DFT results

hexagonal WAl₅ [P6₃22], Mo_Al defect (site 3 of 3), 1 in 30 by r²SCAN -> DOS near EF (about ±0.4 eV) 0.268 states/eV per atom
tetragonal MgLaPd₂Ga [I-4m2], Pb_Ga defect, 1 in 5 by PET-MAD-S 1.6 (machine-learned potential) -> ΔE_sub 0.55 eV